Simulation summary

reaction Mo((CH3)3CN)2(N(CH3)2)2* → Mo(CH3C(CH2)(CH3)N)((CH3)3CN)(N(CH3)2)2* + H* on Mo(111) by harmonic transition-state theory on optB88-vdW//rev-vdW-DF2 (remark: the same calculation in rev-vdW-DF2 missed its lab check on barriers) => log10 of the forward rate constant in s⁻¹ (200 °C) 7.9, log10 of the forward rate constant in s⁻¹ (300 °C) 8.8, log10 of the forward rate constant in s⁻¹ (400 °C) 9.4, log10 of the backward rate constant in s⁻¹ (300 °C, per site at unit coverages) 4.8, log10 of the reaction probability per collision from the gas (300 °C) 0.0
reaction Ru(C6H6)(chd)* → Ru(cyclo[CH2CHCHCHCHCH])(C6H6)* + H* on Ru(0001) precovered with 5.0 O per nm², 1.59 nm² cell, chd: 1,3-cyclohexadiene by harmonic transition-state theory on optB88-vdW//rev-vdW-DF2 (remark: the same calculation in rev-vdW-DF2 missed its lab check on clean surfaces' barriers; may be too fast, as any rise to the separated fragments isn't counted) => log10 of the forward rate constant in s⁻¹ (200 °C) 0.5, log10 of the forward rate constant in s⁻¹ (300 °C) 2.6, log10 of the forward rate constant in s⁻¹ (400 °C) 4.1
reaction IrCp(CO)2* → Ir(cyclo[CCHCHCHCH])(CO)2* + H* on Ir(111) by harmonic transition-state theory on r2SCAN+rVV10//rev-vdW-DF2 (remark: the same calculation in rev-vdW-DF2 missed its lab check on barriers) => log10 of the forward rate constant in s⁻¹ (200 °C) 7.9, log10 of the forward rate constant in s⁻¹ (300 °C) 8.9, log10 of the forward rate constant in s⁻¹ (400 °C) 9.6, log10 of the backward rate constant in s⁻¹ (300 °C, per site at unit coverages) 3.5, log10 of the reaction probability per collision from the gas (300 °C) 0.0
surface reaction CHCC_ads → CH_ads + C2_ads on Al3Ti(110), Al termination by harmonic transition-state theory on optB88-vdW//rev-vdW-DF2 (remark: the same calculation in rev-vdW-DF2 missed its lab check on barriers) => log10 of the forward rate constant in s⁻¹ (200 °C) -3.9, log10 of the forward rate constant in s⁻¹ (300 °C) -0.9, log10 of the forward rate constant in s⁻¹ (400 °C) 1.2, log10 of the backward rate constant in s⁻¹ (300 °C, per site at unit coverages) 4.2
elementary step CH2C(CH2)N* + * → CH2CN* + CH2* on Cu(111) by harmonic transition-state theory on r2SCAN+rVV10//rev-vdW-DF2 (remark: the same calculation in rev-vdW-DF2 missed its lab check on barriers) => log10 of the forward rate constant in s⁻¹ (200 °C) 1.6, log10 of the forward rate constant in s⁻¹ (300 °C) 3.7, log10 of the forward rate constant in s⁻¹ (400 °C) 5.3, log10 of the backward rate constant in s⁻¹ (300 °C, per site at unit coverages) 7.8
decomposition of adsorbed MoI to Mo and I adatoms on the Si-terminated (10-11) face of hexagonal-phase MoSi2 by harmonic transition-state theory on r2SCAN+rVV10//rev-vdW-DF2 (remark: the same calculation in rev-vdW-DF2 missed its lab check on barriers; the surface itself rearranges; the saddle is mainly another motion than the bond's breaking) => log10 of the forward rate constant in s⁻¹ (200 °C) 0.7, log10 of the forward rate constant in s⁻¹ (300 °C) 2.7, log10 of the forward rate constant in s⁻¹ (400 °C) 4.2, log10 of the backward rate constant in s⁻¹ (300 °C, per site at unit coverages) 9.8
the reaction ScCpCl* → ScCl* + (Cp)* on Sc/Si-terminated ScSi(010) (axes c < a < b) by harmonic transition-state theory on r2SCAN+rVV10//rev-vdW-DF2 (remark: the same calculation in rev-vdW-DF2 missed its lab check on barriers; the program warned about an electronic state; a much lower path may exist) => log10 of the forward rate constant in s⁻¹ (200 °C) -3.5, log10 of the forward rate constant in s⁻¹ (300 °C) -0.5, log10 of the forward rate constant in s⁻¹ (400 °C) 1.6, log10 of the backward rate constant in s⁻¹ (300 °C, per site at unit coverages) 8.4
reaction Rh(cyclo[CH2CH2CHCHCH2CHCHCH])(EtCp)* → Rh(EtCp)* + cyclo[CH2CH2CHCHCH2CHCHCH]* on Rh(211) by harmonic transition-state theory on optB88-vdW//rev-vdW-DF2 (remark: the same calculation in rev-vdW-DF2 missed its lab check on barriers; close to its periodic image, so may depend on the cell's size; the barrier may be far too high, as the path may not begin at the reactant's lowest pose) => log10 of the forward rate constant in s⁻¹ (200 °C) 5.2, log10 of the forward rate constant in s⁻¹ (300 °C) 6.7, log10 of the forward rate constant in s⁻¹ (400 °C) 7.7, log10 of the backward rate constant in s⁻¹ (300 °C, per site at unit coverages) -2.1